Relaxed structures from a DFT study of interstitial C in GaAlSb2 (P-4m2)

They can include metastable forms and reference structures, such as a clean host or a free molecule. Learned potentials proposed many of the starting structures, and made any amorphous part.

A periodic cell (Al12CGa12Sb24, net moment 2 μB), relaxed in DD-RSH-CAM:
49
Lattice="-4.3383 -8.6766 -6.1288 4.3383 -8.6766 6.1288 -8.6766 4.3383 6.1288" pbc="T T T"
Al -6.499 -6.498 -3.14
C -2.23 -8.68 -2.83
Sb -2.196 -12.699 -1.66
Sb -6.499 -8.682 -1.619
Sb -2.178 -4.636 -1.645
Sb -6.487 -4.341 -1.613
Sb -2.198 -9.004 -0.779
Ga -4.321 -12.955 -0.06
Ga -0.078 -12.924 -0.079
Ga -4.317 -4.356 -0.075
Ga -8.643 -4.336 -0.088
Ga -4.609 -8.663 0.236
Sb -0.07 -15.142 1.377
Sb -8.632 -6.524 1.4
Sb -8.655 -2.163 1.42
Sb -0.114 -2.234 1.378
Sb -4.337 -2.185 1.468
Sb -4.43 -10.901 1.628
Sb 0.055 -10.891 1.61
Sb -4.407 -6.417 1.597
Sb 0.021 -6.405 1.61
Al -10.891 -6.184 2.711
Al -10.887 -2.476 2.805
Al -2.177 -10.823 3.044
Al -6.52 -2.17 2.988
Al -2.184 -2.205 3.022
Al 2.202 -10.997 3.129
Al -6.599 -10.887 3.125
Al -6.59 -6.492 3.088
Al -2.194 -6.481 3.069
Al 2.187 -6.362 3.121
Sb 2.134 -8.679 4.488
Sb -6.506 -0.007 4.508
Sb -6.554 -13.062 4.609
Sb -6.548 -8.673 4.578
Sb -2.173 -8.658 4.561
Sb -6.544 -4.305 4.574
Sb -2.208 -4.325 4.604
Ga -8.704 -0.071 6.006
Ga -4.333 -0.032 6.042
Ga -4.351 -8.651 6.075
Ga 0.008 -8.669 6.084
Ga 4.24 -8.689 6.075
Ga -4.387 -4.338 6.138
Ga -8.467 -4.302 6.378
Sb 0.012 -6.477 7.582
Sb -4.374 -2.152 7.646
Sb -4.36 -6.521 7.651
Al -2.156 -6.494 9.131

A periodic cell (Al12CGa12Sb24, charge -1, net moment 1 μB), relaxed in DD-RSH-CAM with forces of up to 0.16 eV/Å left:
49
Lattice="-4.3383 -8.6766 -6.1288 4.3383 -8.6766 6.1288 -8.6766 4.3383 6.1288" pbc="T T T"
Ga -4.382 -8.391 -5.728
C -4.369 -7.178 -4.142
Al -2.592 -6.897 -3.252
Al -6.109 -6.912 -3.186
Al -2.262 -10.873 -3.114
Sb -6.483 -4.584 -1.676
Sb -2.207 -4.501 -1.75
Sb -2.2 -13.005 -1.608
Sb -6.554 -8.859 -1.466
Sb -2.192 -8.779 -1.475
Ga -8.621 -4.366 -0.065
Ga -4.322 -4.341 -0.14
Ga -0.099 -4.266 -0.089
Ga -4.281 -13.098 0.063
Ga -4.371 -8.769 0.054
Sb -4.293 -6.485 1.435
Sb 0.063 -10.497 1.472
Sb -8.719 -6.512 1.525
Sb -8.886 -2.248 1.54
Sb -4.393 -2.224 1.496
Sb -0.095 -2.136 1.486
Sb -4.304 -10.928 1.59
Sb 0.004 -6.352 1.551
Sb 0.008 -13.653 1.8
Al -6.464 -6.422 2.935
Al -2.073 -10.984 3.047
Al -6.611 -2.144 2.996
Al -6.501 -10.906 3.097
Al -2.186 -6.617 3.069
Al 2.183 -6.57 3.097
Al -2.221 -2.309 3.079
Sb -6.348 -8.596 4.407
Sb -6.478 -4.296 4.538
Sb -2.176 -8.804 4.605
Sb -2.132 -4.463 4.623
Sb -6.539 0.005 4.577
Sb 2.248 -8.669 4.723
Sb -6.611 -12.971 4.751
Ga -8.571 -8.113 5.682
Ga -8.651 -4.057 6.049
Ga -0.006 -8.684 6.146
Ga -4.321 -4.376 6.127
Ga -4.352 -8.721 6.174
Ga -4.396 -0.033 6.163
Sb -4.278 -6.525 7.691
Sb -4.335 -2.215 7.678
Sb 0.174 -6.573 7.757
Al -6.466 -6.488 9.225
Al -2.091 -6.442 9.262

A periodic cell (Al12CGa12Sb24, charge -2), relaxed in DD-RSH-CAM:
49
Lattice="-4.3383 -8.6766 -6.1288 4.3383 -8.6766 6.1288 -8.6766 4.3383 6.1288" pbc="T T T"
Ga -4.409 -8.432 -5.743
C -4.392 -7.272 -4.15
Al -6.113 -6.884 -3.253
Al -2.643 -6.791 -3.325
Al -2.252 -10.818 -3.087
Sb -6.469 -4.602 -1.66
Sb -2.15 -4.508 -1.687
Sb -2.221 -12.98 -1.638
Sb -6.554 -8.821 -1.472
Sb -2.191 -8.683 -1.513
Ga -4.293 -4.334 -0.13
Ga -4.356 -8.761 0.034
Ga -8.593 -4.349 -0.037
Ga -0.102 -4.24 -0.029
Ga -4.279 -13.098 0.056
Sb -4.287 -6.486 1.442
Sb 0.076 -10.519 1.453
Sb -8.721 -6.509 1.538
Sb -4.399 -2.218 1.509
Sb -0.085 -2.136 1.527
Sb -4.289 -10.925 1.576
Sb 0.016 -6.355 1.563
Sb -8.892 -2.226 1.555
Sb 0.007 -13.682 1.769
Al -6.458 -6.425 2.939
Al -2.044 -11.037 3.019
Al -6.618 -2.131 3.011
Al -6.48 -10.911 3.097
Al -2.178 -6.626 3.075
Al 2.185 -6.568 3.105
Al -2.227 -2.29 3.099
Sb -6.369 -8.599 4.408
Sb -6.485 -4.295 4.544
Sb -2.181 -8.834 4.581
Sb -2.14 -4.463 4.624
Sb -6.544 0.01 4.608
Sb 2.24 -8.69 4.7
Sb -6.594 -12.976 4.758
Ga -8.612 -8.147 5.682
Ga -0.014 -8.695 6.13
Ga -4.327 -4.382 6.135
Ga -8.669 -4.059 6.056
Ga -4.354 -8.727 6.162
Ga -4.38 -0.034 6.172
Sb 0.155 -6.58 7.739
Sb -4.283 -6.537 7.695
Sb -4.327 -2.219 7.69
Al -6.478 -6.535 9.227
Al -2.091 -6.447 9.268

A periodic cell (Al12CGa12Sb24), relaxed in DD-RSH-CAM with forces of up to 0.12 eV/Å left:
49
Lattice="-4.3383 -8.6766 -6.1288 4.3383 -8.6766 6.1288 -8.6766 4.3383 6.1288" pbc="T T T"
Al -6.457 -6.526 -3.132
C -2.362 -8.626 -2.814
Sb -2.182 -4.613 -1.708
Sb -2.196 -12.631 -1.613
Sb -6.496 -8.712 -1.609
Sb -6.48 -4.373 -1.603
Sb -2.192 -8.836 -0.806
Ga -0.062 -12.912 -0.062
Ga -4.297 -4.43 -0.095
Ga -8.64 -4.34 -0.073
Ga -4.621 -8.887 0.254
Sb -0.019 -15.145 1.396
Sb -0.167 -2.262 1.35
Sb -4.328 -2.247 1.443
Sb -8.591 -2.128 1.375
Sb -8.706 -6.495 1.467
Sb -4.37 -6.543 1.526
Sb 0.02 -10.825 1.56
Sb 0.049 -6.324 1.635
Sb -4.458 -11.032 1.725
Al -11.025 -6.106 2.739
Al -10.783 -2.477 2.771
Al -6.492 -2.177 2.973
Al -2.202 -2.23 3.024
Al 2.187 -10.94 3.09
Al -2.171 -10.846 3.064
Al -6.577 -6.511 3.052
Al -2.186 -6.481 3.054
Al -6.644 -10.903 3.173
Al 2.193 -6.289 3.151
Sb -2.149 -8.657 4.543
Sb 2.143 -8.638 4.486
Sb -6.49 -0.017 4.501
Sb -6.561 -13.083 4.635
Sb -6.543 -8.661 4.58
Sb -6.53 -4.313 4.553
Sb -2.213 -4.34 4.618
Ga -8.719 -0.062 5.95
Ga -4.323 -8.619 6.047
Ga 0.022 -8.714 6.082
Ga 4.235 -8.692 6.096
Ga -4.396 -4.32 6.149
Ga 0.017 -4.343 6.09
Ga -4.335 0.012 6.069
Ga -8.468 -4.179 6.356
Sb -4.348 -6.508 7.646
Sb 0.036 -6.535 7.601
Sb -4.386 -2.126 7.657
Al -2.145 -6.5 9.137

A periodic cell (Al12CGa12Sb24), relaxed in DD-RSH-CAM with forces of up to 0.12 eV/Å left:
49
Lattice="-4.3383 -8.6766 -6.1288 4.3383 -8.6766 6.1288 -8.6766 4.3383 6.1288" pbc="T T T"
Al -6.478 -6.522 -3.14
C -2.269 -8.663 -2.827
Sb -2.203 -12.69 -1.66
Sb -2.17 -4.634 -1.662
Sb -6.514 -8.699 -1.607
Sb -6.475 -4.362 -1.627
Sb -2.189 -8.859 -0.759
Ga -0.082 -12.899 -0.076
Ga -4.311 -4.415 -0.08
Ga -8.632 -4.342 -0.104
Ga -4.629 -8.72 0.254
Sb -0.058 -15.125 1.37
Sb -8.66 -6.5 1.424
Sb -8.627 -2.166 1.398
Sb -0.132 -2.212 1.375
Sb -4.328 -2.226 1.453
Sb -4.426 -10.949 1.635
Sb 0.061 -10.86 1.605
Sb -4.428 -6.467 1.603
Sb 0.021 -6.378 1.61
Al -10.932 -6.167 2.738
Al -10.85 -2.472 2.771
Al -2.17 -10.834 3.043
Al -6.503 -2.174 2.979
Al -2.195 -2.223 3.029
Al 2.204 -10.983 3.123
Al -6.598 -10.89 3.129
Al -6.6 -6.485 3.092
Al -2.201 -6.499 3.06
Al 2.18 -6.336 3.124
Sb 2.129 -8.662 4.481
Sb -6.506 -0.012 4.508
Sb -6.552 -13.067 4.606
Sb -6.553 -8.668 4.576
Sb -2.176 -8.671 4.562
Sb -6.531 -4.299 4.574
Sb -2.201 -4.347 4.604
Ga -8.709 -0.049 6.001
Ga 0.009 -8.702 6.084
Ga 4.235 -8.67 6.068
Ga -4.356 -8.635 6.071
Ga -4.377 -4.325 6.141
Ga 0.022 -4.328 6.073
Ga -4.348 -0.013 6.063
Ga -8.438 -4.269 6.383
Sb -4.355 -6.512 7.65
Sb 0.021 -6.516 7.594
Sb -4.376 -2.142 7.654
Al -2.153 -6.5 9.133

A periodic cell (Al12CGa12Sb24, net moment 2 μB), relaxed in HSE06:
49
Lattice="-4.3383 -8.6766 -6.1288 4.3383 -8.6766 6.1288 -8.6766 4.3383 6.1288" pbc="T T T"
C -4.351 -6.459 -3.321
Al -2.195 -10.754 -3.077
Al -6.216 -6.472 -2.814
Al -2.502 -6.469 -2.74
Sb -2.252 -12.945 -1.606
Sb -6.51 -8.692 -1.412
Sb -2.162 -8.71 -1.407
Sb -6.547 -4.27 -1.379
Sb -2.155 -4.226 -1.412
Ga -8.709 -8.673 0.044
Ga -4.305 -13.021 0.086
Ga -4.339 -8.704 0.096
Ga 0.02 -8.683 0.079
Ga -8.758 -4.261 0.091
Ga 0.021 -4.286 0.076
Ga -4.337 -4.234 0.078
Sb 0.276 -15.17 0.754
Sb -8.699 -6.479 1.535
Sb -4.286 -6.457 1.521
Sb -4.312 -10.856 1.618
Sb 0.009 -10.872 1.567
Sb -0.009 -6.489 1.561
Sb -4.417 -2.122 1.649
Sb -0.052 -2.107 1.575
Sb -8.971 -2.134 1.672
Al -6.475 -6.42 3.002
Al -6.524 -10.838 3.084
Al -2.167 -6.505 3.131
Al 2.16 -6.491 3.077
Al -6.669 -2.14 3.104
Al -2.211 -2.137 3.147
Al -2.144 -10.846 3.158
Sb -6.455 -13.078 4.51
Sb 2.074 -8.719 4.515
Sb -6.44 -8.586 4.502
Sb -6.524 -4.319 4.623
Sb -6.523 0.027 4.622
Sb -2.165 -8.674 4.683
Sb -2.128 -4.326 4.651
Ga -8.689 -8.419 5.87
Ga -4.332 -4.325 6.131
Ga -4.377 -8.698 6.188
Ga 0.021 -8.667 6.205
Sb -4.252 -6.499 7.651
Sb 0.292 -6.515 7.725
Sb -4.354 -2.172 7.68
Al -1.998 -6.552 9.117
Al -6.453 -6.547 9.149
Ga -4.367 -4.567 11.999

A periodic cell (Al12CGa12Sb24, net moment 2 μB), relaxed in DD-RSH-CAM:
49
Lattice="-4.3383 -8.6766 -6.1288 4.3383 -8.6766 6.1288 -8.6766 4.3383 6.1288" pbc="T T T"
C -4.35 -6.457 -3.311
Al -2.194 -10.753 -3.078
Al -6.214 -6.471 -2.817
Al -2.504 -6.468 -2.734
Sb -2.255 -12.944 -1.613
Sb -6.509 -8.693 -1.422
Sb -2.16 -8.713 -1.411
Sb -6.549 -4.271 -1.384
Sb -2.151 -4.22 -1.42
Ga -4.305 -13.021 0.088
Ga -4.339 -8.706 0.096
Ga 0.024 -8.687 0.082
Ga -8.763 -4.259 0.092
Ga 0.024 -4.284 0.078
Ga -4.335 -4.231 0.074
Sb 0.29 -15.17 0.763
Sb -8.698 -6.479 1.539
Sb -4.283 -6.456 1.522
Sb -4.314 -10.856 1.628
Sb 0.008 -10.876 1.578
Sb -0.009 -6.489 1.567
Sb -0.055 -2.104 1.584
Sb -8.983 -2.134 1.68
Sb -4.423 -2.124 1.659
Al -6.472 -6.419 2.997
Al -6.526 -10.838 3.087
Al -2.168 -6.506 3.131
Al 2.16 -6.49 3.076
Al -6.678 -2.141 3.102
Al -2.215 -2.139 3.146
Al -2.146 -10.845 3.16
Sb -6.457 -13.08 4.502
Sb 2.071 -8.717 4.506
Sb -6.44 -8.584 4.493
Sb -6.525 -4.32 4.614
Sb -2.127 -4.326 4.645
Sb -6.524 0.029 4.613
Sb -2.167 -8.673 4.679
Ga -8.69 -8.419 5.871
Ga -4.332 -4.325 6.128
Ga -4.38 -8.7 6.189
Ga 0.022 -8.67 6.207
Ga -4.372 0.004 6.17
Sb -4.246 -6.498 7.654
Sb 0.303 -6.516 7.73
Sb -4.353 -2.171 7.685
Al -1.99 -6.553 9.113
Al -6.447 -6.545 9.145
Ga -4.37 -4.567 12
